Simulation summary

When the step Si3H8* → SiH3SiHSiH3* + H* on EtCp-precovered NiSi(111) (Ni/Si termination, 1.9 EtCp nm⁻²) (supercell area of 1.54 nm²) is calculated with r²SCAN+rVV10//rev-vdW-DF2 (remark: the same calculation in rev-vdW-DF2 missed its lab check on clean surfaces' barriers), the activation barrier from the adsorbed reactant is 0.06 eV, the reverse activation barrier from the separately adsorbed products is 1.39 eV and the energy of the transition state relative to the gas-phase reactant is -0.73 eV.
We ran HSE06 on oxygen vacancy near the interface of (110)-oriented In0.5Ga0.5As with Al2O3 (0.3 Å into the amorphous Al2O3 from interface 1, the upper (110) face of In0.5Ga0.5As against Al2O3, total charge +1, reaction: H in the O vacancy → the vacancy + H on a nearby anion) (remark: one path at one site in one model; may include a change elsewhere in the stack; the climb out of an intermediate well exceeds this barrier; more than one step, with one saddle converged; the products have a lower arrangement; not checked against measurements) and found that its reverse barrier is 0.10 eV.
When an O vacancy in amorphous In-W oxide (In:W = 5:1) (mean over sites) is calculated with HSE06 (remark: a learned potential made the glass; not checked against measurements; the RPA puts such levels lower in energy; single trapped electrons weren't searched, and may be lower in hybrids; leaves out sites that trap nothing; at some sites another trap is over 1 eV lower), the transition level below conduction band (+2/0) is -0.04 eV, the transition level below conduction band (+2/0, after any downhill hop at each charge) is -0.20 eV and the transition level below conduction band (+2/0, with both charges kept at one site) is 0.26 eV.
When the band of the bend of OH bonded to Si (the highest in wavenumber of 3 such; one mode per cell) at the reacting site after the step O-H* + RuCpEt(CO)2 → O-Ru(C5H5)(CO)2* + C2H6 on α-cristobalite SiO2(101) with 4.9 single silanols per nm² (1.6 nm² cell) is calculated with r²SCAN+rVV10 (remark: not checked against measurements; the product may have lower forms), the infrared intensity (per cell, field normal to the surface) is 57 km/mol.
We ran r²SCAN on brittle cleavage along a (10-10) sheet of S solutes occupying N lattice sites in hexagonal TaN (tantalum(III) nitride) (space group P-6m2, #187) (WC-type structure, 2.95 S per nm² or 1 per 4 primitive cells of the plane, neutral cell, cut between atomic planes 1.70 Å apart, with N outermost on one side and Ta on the other, with S in the crystal before cleaving) (remark: r2SCAN probably overstates the clean faces' magnetism) and found that its Bader charge of S is -1.30 e, its shortest S-Ta distance is 2.328 Å and its expansion normal to the sheet is 0.14 Å.
We ran r²SCAN molecular dynamics on the recoil ejection of RuCl from the surface of (0001)-oriented ruthenium with 5.3 × 10¹⁴ chlorine atoms/cm² added to its bare surface (kick along the outward normal to the group fragment of 1 Ru and 1 Cl as a whole with ligands that it shared with its neighbours, which has 9 Ru-Ru and 2 Cl-Ru bonds to the surface and whose Ru lies 1.96 Å below the highest atom, 0.76 nm² cell at 0 K, one trajectory after a recoil of 9.321 eV) and found that its largest displacement in the slab (as the fragment of 1 Ru and 1 Cl comes clear) is 0.40 Å.
We ran PBEsol ΔSCF on r²SCAN geometries on Al on B's site next to C on B's site in h-BN (space group P63/mmc) (at the measured lattice, charge -1, atom: Al with 3 N at 1.81 to 1.87 Å and 1 B at 2.18 Å, part of the defect) (remark: such values missed their lab check, which had only other elements) and found that its core-level Al 2p binding-energy shift (relative to Al on B's site at charge 0) is -1.92 eV.
We ran PBEsol on the band of the skeletal bend at N bonded to two C and two Ir (mixed with the antisymmetric Ir-N stretch of N bonded to two C and two Ir; skeletal bend at Ir bonded to 9 Ir and N; the 2nd highest in wavenumber of 3 such; one mode per cell) at the reacting site before the step SiMe3* → SiMe2* + Me* (earlier: SiMe3(NMe2) dissociates at its bond to NMe2) on pristine Ir(111) slab (1.0 nm² surface cell) (remark: not checked against measurements) and found that its infrared intensity (per cell, field normal to the surface) is 0.0 km/mol.
When the second transition state in the aqueous cleavage of the Ge-Ge bond of GeH2(GeH3)-GeH3 (a cluster model of germanium) by water (4 further explicit waters, in pure water, direct path with no adduct; at this point: H transfer) is calculated with ωB97M-V/SMD//B3LYP-D4, the intrinsic atomic orbital charge on the central Ge is 0.69 e and the intrinsic atomic orbital charge on the leaving Ge is -0.20 e.
When the second transition state in the aqueous oxidation of the Si-Ge bond of Si(GeH3)2(OH)-GeH3 (a cluster model of SiGe) by H2O2 with HCl (3 further explicit waters, etchant at 1 mol/L, its parts already together, multistep oxidation; at this point: Si-O forms, Ge-O forms, Si-Ge breaks and O-O breaks) is calculated with ωB97M-V/SMD//B3LYP-D4 (remark: a structure keeps a stray imaginary mode), the Si-Ge Wiberg bond order (bond to the leaving group) is 0.75, the intrinsic atomic orbital charge on the central Si is 0.68 e, the intrinsic atomic orbital charge on the leaving Ge is 0.28 e and the Si-O Wiberg bond order (forming bond) is 0.06.
We ran PBE0-D3(BJ)/SMD//B3LYP-D4 on the aqueous cleavage of the Ge-Si bond of GeH2(SiH3)-SiH3 (a cluster model of SiGe) by F⁻ (4 further explicit waters, etchant at 1 mol/L, an alternative to the lowest path found, direct path with no adduct) (remark: this method missed its lab check; rough, as a constrained structure stands in for a saddle; ωB97M-V's barriers for Ge and SiGe are far above those from measured etch rates) and found that its Gibbs energy barrier at 25 °C (largest rise from the reactants or any minimum reached first) is 179.6 kJ/mol.
When a Zn atom (bonded to 4 O at 1.93 to 1.98 Å) (the lower in coupling of 2 such) in a-InGaZnO (In:Ga:Zn = 1:2:1) (undefected host, quenched structure no. 7) is calculated with r²SCAN with semicore states (remark: such values missed their lab check; a learned potential made the glass), the quadrupole coupling C_Q of ⁶⁷Zn is -14.3 MHz.